Simulation summary

Nb_Mo–V_Se complex in free-standing monolayer 2H-MoSe₂
functional: dielectric-dependent range-separated hybrid r2SCAN
remark: such values missed their lab check
charge-state transition level (-/0) referenced to the VBM: 0.88 eV
charge-state transition level (-/0) under the CBM: 1.56 eV
Fermi-level position of the 0/-1 charge-state transition, with the vacuum level as zero: -5.11 eV

non-crystalline In–Ga–Zn oxide with [In]:[Ga]:[Zn] = 1:1:2, Zn atom (neighbours O at 1.93, 2.02, 2.02 and 2.03 Å; nearest metal Zn at 2.93 Å; 3.92 Å from the defect) at interstitial H (charge +1; as a hydroxyl; nearest metals Zn at 2.3 Å, In at 2.5 Å, Zn at 2.6 Å, In at 2.7 Å and Zn at 3.2 Å)
functional: HSE06 on r2SCAN geometries
remark: such values missed their lab check; a learned potential made the glass
⁶⁷Zn NQCC (C_Q): 17.4 MHz
ηQ: 0.63

the gas-phase reaction BH2(iPr) → BH2 + iPr
functional: r2SCAN-D4//PBE0-D3(BJ)
remark: not checked against measurements
DH_298 (bond dissociation enthalpy): 378.5 kJ/mol

MeCHO adsorbed on Si(100)-(2×1), with one OH and one H on each dimer, and every OH on the same side of the row, coverage 0.85 per nm², intact
functional: r2SCAN+rVV10
remark: at best metastable, as a reacted form is lower in r2SCAN+rVV10
Bader charge on the adsorbate (net, positive for electron loss): 0.02 e
ΔE_vac on adsorption: -0.14 eV